1. interstitial Cl in amorphous In-Zn oxide (In:Zn = 5:1), at a site where it rests at charge -1 as a chloride ion, with Cl bonded to In at 2.56 Å, In at 2.76 Å, In at 2.94 Å, Fermi level at the conduction band minimum, against ½Cl2: HSE (remark: a learned potential made the glass; not checked against measurements; one site in one model) formation energy (charge -1) -0.49 eV
2. BaTl<sub>4</sub> (space group C2/m, monoclinic), r2SCAN-relaxed structure, b < c < a: r2SCAN + Boltzmann transport with a constant mean free path (remark: not checked against measurements) transverse orbital magnetoresistance Δρ/ρ (averaged over three axes, with field times mean free path at 100 T nm) 5.5 %, transverse orbital magnetoresistance Δρ/ρ (averaged over three axes, with field times mean free path at 1000 T nm) 120 %, longitudinal orbital magnetoresistance Δρ/ρ (averaged over three axes, with field times mean free path at 100 T nm) 2.8 %, longitudinal orbital magnetoresistance Δρ/ρ (averaged over three axes, with field times mean free path at 1000 T nm) 42 %
3. non-crystalline In–Ga–Zn oxide with [In]:[Ga]:[Zn] = 5:1:6, O atom (bonded to 1 In and 3 Zn; 3.11 Å from the defect) at an O vacancy holding one H (charge +1; as H on metal; the missing O was bonded to 2 In and 2 Zn; nearest metals Zn at 2.0 Å, In at 2.3 Å, Zn at 2.4 Å, In at 2.5 Å and Zn at 2.9 Å): LAK on r2SCAN geometries (remark: such values missed their lab check; a learned potential made the glass) quadrupole coupling C_Q of ¹⁷O 1.88 MHz
4. freestanding (111)-oriented monoclinic HfO<sub>2</sub> (P21/c) thin film with a thickness of 5 cation layers, 4 substitutional (NH)_O per 49 Å² of each surface: r2SCAN+rVV10 (remark: not checked against measurements; sensitive to the arrangement of H; the k-mesh can miss a band edge) electron affinity (from the bulk band edge, mean of both faces) 1.10 eV
5. gas-phase dissociation SiH2(OMe) → SiH(OMe) + H: PBE0-D3(BJ)//ωB97X-D3(BJ) (remark: not checked against measurements) bond dissociation energy at 0 K 2.39 eV
6. the gas-phase dissociation Ag(PH3) → Ag + PH3: ωB97M-V//ωB97X-D3(BJ) (remark: not checked against measurements) bond dissociation energy at 0 K 0.16 eV
7. a 4-atom Au cluster on TiN(111), with a full layer of NH in the places of the next N, lowest form found, unreacted with the surface: RPBE (remark: the same calculation in r2SCAN+rVV10 missed its lab check; a larger cell may hold a lower, longer shape; a cluster came too near its periodic image; an idealized termination) binding energy per atom against isolated adatoms (positive if bound) 0.43 eV, energy to detach one atom as an isolated adatom 0.24 eV, energy per atom relative to the bulk metal 0.89 eV, binding energy per atom against free atoms (positive if bound) 1.56 eV, energy to split into adsorbed clusters of 2 and 2 atoms 0.93 eV
8. Rh growth on Rh(111) by thermal ALD, half-cycle A: Rh(acac)(CO)<sub>2</sub>, half-cycle B: Al(CH<sub>3</sub>)<sub>3</sub>, doses: 10 Pa for 2 s then 100 Pa for 10 s, with 5 s purges, acac: acetylacetonate: a mean-field microkinetic model on r2SCAN+rVV10//rev-vdW-DF2 (worse than guessing on published processes) (remark: this model missed its lab check; the model has no sink for the precursor's carbon, so any that stays limits growth; saturation is unsure, as dense layers rebuild the surface; the slab's lower magnetic state isn't used; no growth of Rh, with solid C favoured; that may be false, as this functional puts deposition too far uphill) net Rh growth per cycle (100 °C) 0.00 atoms/nm², net Rh growth per cycle (200 °C) 0.00 atoms/nm²